Computed values

Tetrakis(dimethylamido)hafnium adsorbed on a full inhibitor layer of aniline (bound by aniline → C6H6N* + ½ H2; 2.7 per nm²), less one molecule per cell, on bare (110) face of tungsten (cell footprint 1.48 nm²) was studied in r2SCAN+rVV10 (remark: not checked against measurements), where its molecular adsorption energy (negative if bound) equals -1.08 eV. (ethylcyclopentadienyl)(pyrrolyl)ruthenium adsorbed on TiN (100), bare (cell footprint 1.16 nm²) was studied in rev-vdW-DF2//r2SCAN+rVV10 (remark: not checked against measurements; a lower, reacted state exists), where its molecular adsorption energy (negative if bound) equals -1.42 eV. Within optB88-vdW//r2SCAN+rVV10, HfCl4 adsorbed on a full inhibitor layer of 1-hexyne (bound by BuCCH + OH* → C6H9* + H2O; 5.0 per nm²), less one molecule per cell, on a-HfO2 (6.7 OH/nm²) (cell footprint 1.19 nm²) (remark: not checked against measurements; it binds more strongly between the inhibitors; one patch of a glass that a learned potential made) is found to have a molecular adsorption energy (negative if bound) of -0.78 eV. Within HSE06-D3(BJ)//r2SCAN+rVV10, Mo(CO)6 adsorbed on α-cristobalite SiO2(101) with a surface Si-H density of 4.9 nm⁻² (cell footprint 1.63 nm²) (remark: not checked against measurements) is found to have a molecular adsorption energy (negative if bound) of -0.51 eV.